[DFT (LDA)] CHf3N3Ti (space group Amm2, #38): average DOS within approximately ±0.2 eV of the Fermi level = 0.308 states/eV per atom
[WC] Pd3In (space group Pm-3m), -0.8% uniaxial strain along [110]: average DOS within approximately ±0.2 eV of the Fermi level = 0.803 states/eV per atom, mean Fermi velocity ⟨v_F⟩ = 3.542 10⁵ m/s, energy relative to the unstrained structure = 0.374 meV per atom, uniaxial stress (+ tensile, − compressive) = -1.096 GPa